Simulation summary

Formula; Space group; Case; Functional; Remark; Surface energy [J/m2]
hexagonal MoTiC2; #187; (11-20) slab, 5.4 Å film; GGA-PBEsol; doubtful: the cells may differ in a second way, such as a distortion that only some of them made, so their differences needn't come from the stated change; 2.40
In2ScAlN4; Cm; (010) surface, 8.6 Å film; PET-OMat-S+D3(BJ) (machine-learned potential); -; 1.70